According to PBE0-D3(BJ), gaseous [MoF4]2 (remark: a ground state's spin is unsure) has an energy of the broken-symmetry singlet relative to the quintet of 0.9 kJ/mol.
At the PBE0-D3(BJ) level, gaseous [MoBr4]2 (remark: a ground state's spin is unsure) shows an energy of the broken-symmetry singlet relative to the quintet of 2.0 kJ/mol.